DFT results

The reaction C3H3N2* + H* → imidazole at a full inhibitor layer of imidazole (bound by imidazole + OH* → C3H3N2* + H2O; 3.3 per nm²) on amorphous HfO2 with 6.7 OH per nm² (1.19 nm² cell) was studied in transition-state theory on rev-vdW-DF2//r2SCAN+rVV10 (remark: r2SCAN+rVV10 missed its lab check on layers' densities and losses; one patch of a glass that a learned potential made), where its log10 of the forward reaction rate constant in s⁻¹, T = 250 °C equals 12.5.

Within transition-state theory on r2SCAN+rVV10, the reaction Hf(NMe2)4 → Hf(NMe2)3* + NMe2* (Hf(NMe2)4 = tetrakis(dimethylamido)hafnium) at a full inhibitor layer of (dimethylamino)dimethyl(octyl)silane (bound by SiMe2(nOct)(NMe2) → SiC12H28N* + ½ H2; 1.9 per nm²) on clean Ru(0001) (1.57 nm² cell, gas at 10 Pa) (remark: not checked against measurements; from a constrained structure, not a true saddle; the inhibitors move aside, over an unknown barrier; with estimated vibrations) is found to have a log10(ν / s⁻¹) of the reaction out of the adsorbed state at 250 °C of 8.6.

H2 adsorbed on a full inhibitor layer of butanoic acid (bound by nPrCOOH → C4H7O2* + ½ H2; 5.6 per nm²) on clean TiN (100) facet (1.78 nm² cell) was studied in transition-state theory on r2SCAN+rVV10 (remark: this method missed its lab check on layers' densities and losses), where its log10 of the pre-exponential factor for molecular desorption in s⁻¹ at 250 °C equals 11.9, its log10 of the rate constant for non-dissociative desorption in s⁻¹ at 150 °C equals 12.5, its log10 of the rate constant for non-dissociative desorption in s⁻¹ at 250 °C equals 12.4, its log10 of the rate constant for non-dissociative desorption in s⁻¹ at 350 °C equals 12.3 and its log10 of the rate constant for non-dissociative desorption in s⁻¹ at 450 °C equals 12.2.

Within r2SCAN+rVV10, tris(dimethylamino)silane adsorbed on a full inhibitor layer of aniline (bound by aniline → C6H6N* + ½ H2; 2.7 per nm²) on clean W(110) (1.48 nm² cell) (remark: not checked against measurements) is found to have a molecular ΔE_ads (negative for binding) of -0.84 eV.

Dicarbonyl(methylcyclopentadienyl)(nitrosyl)molybdenum adsorbed on a full inhibitor layer of acetic acid (bound by AcOH + OH* → C2H3O2* + H2O; 3.4 per nm²) on amorphous SiO2 surface bearing 4.1 OH groups per nm² (1.45 nm² cell) was studied in r2SCAN+rVV10 (remark: one patch of a glass that a learned potential made; the slab has a lower form), where its shortest hydrogen–oxygen distance, from the molecule to an inhibitor equals 2.50 Å, its elevation of the precursor's Mo above the highest non-hydrogen atom of the undisturbed layer equals 0.1 Å and its adsorbate net charge from Bader analysis equals 0.00 e.

Within transition-state theory on r2SCAN+rVV10, HfCl4 adsorbed on a full inhibitor layer of thiophene (bound by thiophene → C4H3S* + ½ H2; 4.7 per nm²), less one molecule per cell, on clean Cu(111) (1.48 nm² cell, gas at 10 Pa) (remark: not checked against measurements; the inhibitors move aside, over an unknown barrier; with estimated vibrations) is found to have a log10 of the equilibrium site occupancy (fraction of sites) by the intact molecule at 250 °C, neglecting reactions of -7.4.